r²SCAN+rVV10 run on KVBr2F4 (C2/m) finished: electron mass 5° off the a-axis = 2.8 mₑ, me*[010] = 9.5 mₑ, effective mass of electrons at an angle of 5° to the normal of the ab plane = 22 mₑ
r2SCAN run on Ni5GaAl4 (P4/mmm) finished: average Ni Bader charge = -1.56 e, average Ga Bader charge = 0.28 e, average Al Bader charge = 1.88 e
r2SCAN run on Li3PrBi2 (P-3m1) finished: ε′(633 nm) = 8.2, imaginary dielectric function ε2(633 nm) = 15
r2SCAN run on NbNi2Pt2 (C2/c) finished: interband imaginary permittivity ε″ at 0.5 eV = 82, interband imaginary permittivity ε″ at 0.75 eV = 66, interband imaginary permittivity ε″ at 1 eV = 54, interband imaginary permittivity ε″ at 1.25 eV = 41, interband imaginary permittivity ε″ at 1.5 eV = 35, interband imaginary permittivity ε″ at 2 eV = 35